Simulation summary

gas-phase dissociation GeCl2(thf)⁺ → GeCl(thf)⁺ + Cl, thf: tetrahydrofuran / ωB97M-V//ωB97X-D3(BJ) (remark: not checked against measurements) / dissociation energy at 0 K: 1.58 eV
gas-phase dissociation ZrCl4(OMe2)⁺ → ZrCl4⁺ + Me2O / ωB97M-V//ωB97X-D3(BJ) (remark: not checked against measurements) / dissociation energy at 0 K: 2.25 eV
gas-phase dissociation GaMe(vinyl)⁺ → GaMe⁺ + C2H3 / ωB97M-V//ωB97X-D3(BJ) (remark: not checked against measurements) / dissociation energy at 0 K: 3.59 eV
gas-phase reaction NiOBr⁻ → NiBr⁻ + O / ωB97M-V//ωB97X-D3(BJ) (remark: not checked against measurements; a ground state's spin is unsure) / dissociation energy at 0 K: 5.14 eV